| Compound | Space group | Case | Method | Density of states within about 0.4 eV of the Fermi level [states/eV per atom] |
|---|---|---|---|---|
| orthorhombic Ti$_6$CuAl$_5$ | Cmmm | hafnium at the titanium position (next to 6 Al, 2 Cu and 4 Ti), substitution level 1/18 | r2SCAN | 0.845 |